Calculated properties

Crystal & Space group & System & Method & Remark & Substitution energy [eV] \\
\hline
fergusonite YNbO4 & - & substitutional Sc on the Nb site (Sc_Nb), 1 of 4 replaced & HSE06 & - & 3.71 \\
Nb2MoRu & Fm-3m & Pb substituting for Mo, 1 in 8 & LDA & doubtful: it includes the strain energy of another functional's geometry & 2.37 \\